DFT results

Within r²SCAN with HSE06 band edges, ordered Ge0.25Si0.75O2 (space group No. 154) (remark: only lower bounds) is found to have a p-type doping limit above the VBM of 0.63 eV.

Ru1 Se2 (space group No. 205) was studied in r²SCAN with HSE06 band edges, where its p-type doping limit above the VBM equals -0.34 eV and its n-type doping limit below the CBM equals -1.29 eV.

Ag2 O3 (space group No. 43) was studied in r²SCAN with HSE06 band edges, where its p-type doping limit above the VBM equals 0.68 eV and its n-type doping limit below the CBM equals -1.26 eV.

N3 Nb1 Sr2 (space group No. 15) was studied in r²SCAN with HSE06 band edges (remark: only lower bounds), where its p-type doping limit above the VBM equals 0.60 eV and its n-type doping limit below the CBM equals -0.29 eV.